AgMg2InTe4 (I-42m), neutral In vacancy
functional: DFT (PBEsol)
net magnetic moment of the vacancy supercell relative to the pristine supercell: 0.00 μB

YCu6O8I (Fm-3m)
functional: DFT (r2SCAN)
remark: the magnetic order is undecided
net magnetic moment μ: 0.25 μB/atom

(110)-oriented beta-SiC surface, slab: large
functional: the study of adsorption in HSE06 (starting from r2SCAN's structures)
HSE06-calculated oxygen adsorption energy ΔE_O: 0.98 eV
HSE06-calculated sulfur adsorption energy ΔE_S: -1.10 eV
HSE06 adsorption energy difference ΔE_O* − ΔE_S*: 2.076 eV

Zn2SnSiN4 (Pmn21)
functional: DFT (r2SCAN)
bulk modulus B: 181 GPa